Computed values

Compound & Case & Method & Remark & Result \\
\hline
amorphous InGaZnO$_{4}$ surface with 6.9 OH groups per nm² & band of the bend of OH bonded to two Zn (one mode per cell) at the reacting site before the step O-H* + HfCl4 → O-HfCl3* + HCl, 1.2 nm² supercell & PBEsol & not checked against measurements; one small patch, and a learned potential made the glass; rough, from few k-points & IR intensity per cell summed over both in-plane directions 140 km/mol \\
amorphous SiO$_{2}$ surface with 4.1 OH groups per nm² & band of the O-H stretch of hydrogen-bonded OH bonded to Si (the lower in wavenumber of 2 such; one mode per cell) at the reacting site before the step O-H* + O-Si(nPr)Cl2* → (O)2Si(nPr)Cl* + HCl (earlier: Si(nPr)Cl3 binds at O-H and loses Cl as HCl), 1.5 nm² supercell & PBEsol & not checked against measurements; one small patch, and a learned potential made the glass & IR intensity per cell from the dynamic dipole normal to the surface 0.2 km/mol \\
H/Si(100)-(2×1) at 1 ML coverage (one H on each dimerized Si) & band of the C-C stretch of CH2 bonded to C and Si (mixed with the C-C stretch of CH3 bonded to C; rock of CH3 bonded to C; the lower in wavenumber of 2 such; one mode per cell) at the reacting site after the step Si-H* + Si(nPr)Cl3 → Si-Si(nPr)Cl2* + HCl, 1.2 nm² supercell & PBEsol & not checked against measurements; the product may have lower forms; rough, from few k-points & IR intensity per cell summed over both in-plane directions 0.4 km/mol \\
β-Si3N4(0001) with 6.0 NH2 and 6.0 NH per nm² & band of the rock of CH2 bonded to C and N (mixed with the rock of CH3 bonded to C; rock of CH3 bonded to N; the higher in wavenumber of 2 such; one mode per cell) at the reacting site after the step N-Hf(NH2)(NEtMe)2* + NH3 → N-Hf(NH2)2(NEtMe)* + HNEtMe (earlier: Hf(NEtMe)4 binds at N-H and loses NEtMe as HNEtMe, then NH3 replaces the grafted group's NEtMe with NH2, releasing HNEtMe), 1.5 nm² cell & rev-vdW-DF2 & not checked against measurements; the product may have lower forms & IR intensity per cell from the dynamic dipole normal to the surface 1.3 km/mol \\